Task: estimate the optB88-vdW//rev-vdW-DF2 result for AlCl3I* → AlCl3* + I* on Al/Cu-terminated θ-CuAl2(101) (remark: this method puts whole depositions too far uphill).
Answer: reaction energy (each species adsorbed separately) -0.66 eV